DFT results

KGaH2 (Cmcm), (001) surface, 9.0 Å film | HISS | ionisation energy 3.09 eV
ScCuSe2 (C2/m), (100) surface, 12.5 Å film | r²SCAN | ionisation energy 5.01 eV
ordered ZrSe$_{1.5}$Te$_{0.5}$ (C2/m, #12), 2D sheet, 2 layers | MS-B86bl | ionisation energy 5.01 eV
KPF$_{6}$ (potassium hexafluorophosphate) (R-3, #148), (11-20) slab, 7.3 Å film | HSE06 | ionisation energy 10.94 eV
MgCN2 (Pnma), (010) surface, 6.5 Å film | r²SCAN | ionisation energy 5.97 eV
F$_{6}$MnNaRb$_{2}$, slab model of the (100) surface, about 12 Å thick, with Cl for the outermost F | PBEsol | ionisation energy 5.35 eV
As$_{2}$Li$_{3}$Y(10-10) surface (P-3m1, #164), 10.9 Å film | r2SCAN+SOC | ionisation energy 4.00 eV
CaPSe$_{3}$(110) surface (P2$_{1}$/c, #14), 9.0 Å film | vdW-DF2 | ionisation energy 5.64 eV